DFT results

With TASK, we obtain for an Al vacancy near the interface of pseudomorphic Al0.5Ga0.5N on GaN(0001) (6.0 Å into the Al0.5Ga0.5N from interface 2, the N face, (000-1), of GaN against Al0.5Ga0.5N, at a site bonded to 4 N) (remark: one site in one model; the same calculation in HSE06 missed its lab check) a defect transition level (0/-1) above E_V of GaN of 0.66 eV, a defect transition level (-1/-2) above E_V of GaN of 1.13 eV and a defect transition level (-2/-3) above E_V of GaN of 1.41 eV.
With DFT-r2SCAN, we obtain for a Ga vacancy near the interface of SiO2 on GaN(1-100) (4.3 Å into the GaN from interface 2, at a site bonded to 4 N) (remark: one site in one model; one charge is only metastable; the defect moves or rebonds away from this site; not converged with the cell's size; the same calculation in HSE06 missed its lab check) a defect transition level (+4/+3) above E_V of GaN of -0.57 eV.
With DFT-HSE06, we obtain for a near-interface V_O–N defect in the Al₂SiO₅/GaN(0001) stack (depth 0.8 Å in a-Al₂SiO₅ from interface 1 with the Ga face (0001) of GaN) (remark: one site in one model; this method missed its lab check) a defect transition level (+2/0) above E_V of GaN of 1.26 eV and a defect transition level (0/-1) above E_V of GaN of 2.15 eV.
Calculations on an N vacancy with added 2 F near the interface of Si3N4 on the polar faces of GaN (1.4 Å into the GaN from interface 1, the Ga face, (0001), of GaN against Si3N4) with DFT-HSE06 (remark: one site in one model; a metastable level; the defect moves or rebonds away from this site; this method missed its lab check) yield a defect transition level (0/-1) above E_V of GaN of 2.77 eV.
Calculations on vacant Ga site near the interface of pseudomorphic Al₀.₂₅Ga₀.₇₅N on GaN(0001) (GaN (000-1) N-face against Al₀.₂₅Ga₀.₇₅N, interface 2, 1.6 Å into GaN, site bonded to 4 N) with DFT-HSE06 (remark: one site in one model; a metastable level; the defect moves or rebonds away from this site; this method missed its lab check) yield a defect transition level (+3/+2) above E_V of GaN of 1.00 eV, a depth of the (+3/+2) level below the GaN conduction band minimum of 2.21 eV, a defect transition level (+3/+2) above E_V of Al₀.₂₅Ga₀.₇₅N of 1.20 eV and a depth of the (+3/+2) level below the Al₀.₂₅Ga₀.₇₅N conduction band minimum of 2.52 eV.
With DFT-HSE06, we obtain for N on O's site near the interface of Al2O3 on GaN(0001) (1.1 Å into the amorphous Al2O3 from interface 1, the Ga face, (0001), of GaN against Al2O3, at a site bonded to 2 Al + 1 Ga) (remark: one site in one model; one charge is only metastable; the glass itself may hold the carrier; includes a wider rearrangement of the stack; not converged with the cell's size; this method missed its lab check) a defect transition level (+5/+4) above E_V of GaN of -0.66 eV, a depth of the (+5/+4) level below the GaN conduction band minimum of 3.87 eV, an ε(+5/+4) − E_VBM, a-Al₂O₃ of -0.12 eV, a thermodynamic transition level (+5/+4), energy below the conduction band minimum of amorphous Al₂O₃ of 5.56 eV, a defect transition level (+4/+3) above E_V of GaN of -0.12 eV and a depth of the (+4/+3) level below the GaN conduction band minimum of 3.33 eV.
Calculations on N vacancy close to the GaN(0001)/HfO₂ interface (interface 1 (HfO₂ on Ga-polar GaN(0001)), 1.5 Å into the GaN) with TASK (remark: one site in one model; one charge is only metastable; the defect moves or rebonds away from this site; includes a wider rearrangement of the stack; the same calculation in HSE06 missed its lab check) yield a defect transition level (+1/0) above E_V of GaN of 4.51 eV and a defect transition level (+1/-1) above E_V of GaN of 3.35 eV.